formula & space group & theory & formation energy per atom [eV per atom] \\
\hline
triclinic In$_2$SiSe$_3$ & P$\bar{1}$ & r²SCAN+rVV10 & -0.43 \\
triclinic C$_2$H$_8$N$_4$O$_4$Se & P$\bar{1}$ & r²SCAN+rVV10 & -0.60 \\
tetragonal NiLaPO & P4/nmm & DFT (r2SCAN) & -2.13 \\
rhombohedral Co$_2$NiAsO$_6$ & R3 & r²SCAN+U & -1.34 \\
triclinic C$_{10}$H$_{24}$ClGaN$_2$O$_2$ & P$\bar{1}$ & r²SCAN+rVV10 & -0.32 \\
monoclinic CuYRbCl$_5$ & C2/c & r²SCAN+rVV10 & -2.08 \\
monoclinic Au$_8$Cu$_2$Pt & C2/m & DFT (r2SCAN) & -0.01 \\
Mg4MnTe5 & I-4 & r²SCAN+rVV10 & -0.93 \\